Simulation summary

PBEsol predicts that the band of the rock of GeH3 bonded to Si (mixed with the rock of GeH3 bonded to Ge; motion of the slab's own bonds; 2 modes per cell) at the reacting site after the step Ge2H6(g) → GeH3* + GeH3* (at neighbouring atoms of two dimers in one row (bare Si and bare Ge)) on (2×1) Si(001) with H termination everywhere else (2.4 nm² supercell) (remark: not checked against measurements; the product may have lower forms; rough, from few k-points) has an infrared intensity (per cell, summed over both in-plane directions) of 3.9 km/mol.
rev-vdW-DF2 gives the band of the Si-O stretch of O bonded to In and Si (one mode per cell) at the reacting site after the step O-H* + InMe3 → O-InMe2* + CH4 on hydroxylated α-cristobalite SiO2(101) (single silanols, 4.9 OH/nm²) (1.6 nm² supercell) (remark: not checked against measurements; the product may have lower forms) an infrared intensity (per cell, field normal to the surface) of 160 km/mol.
r2SCAN+rVV10 gives the band of the symmetric N-H stretch of NH2 bonded to Si (3 modes per cell) on amorphous Si3N4 with 4.3 NH2 and 4.3 NH per nm² (1.2 nm² cell) (remark: not checked against measurements; one small patch, and a learned potential made the glass) an infrared intensity (per cell, field normal to the surface) of 7.4 km/mol.
rev-vdW-DF2 gives the band of the Hf-O stretch of OH bonded to Hf (3 modes per cell) on a-HfO2 (6.7 OH/nm²) (1.2 nm² supercell) (remark: not checked against measurements; one small patch, and a learned potential made the glass) an infrared intensity (per cell, field normal to the surface) of 71 km/mol.
r2SCAN+rVV10 predicts that the band of the wag of OH2 bonded to Al (the lower in wavenumber of 2 such; one mode per cell) on AlN(0001), with OH on three in four of the top Al atoms and H2O on the rest (1.0 nm² cell) (remark: not checked against measurements; the slab has an unscreened polarization field; noisy force constants) has an infrared intensity (per cell, field normal to the surface) of 30 km/mol.
PBEsol gives the band of the bend of OH bonded to two Al (the 4th highest in wavenumber of 6 such; one mode per cell) on a-Al2O3 (7.2 OH/nm²) (1.1 nm² supercell) (remark: not checked against measurements; one small patch, and a learned potential made the glass; rough, from few k-points) an infrared intensity (per cell, summed over both in-plane directions) of 110 km/mol.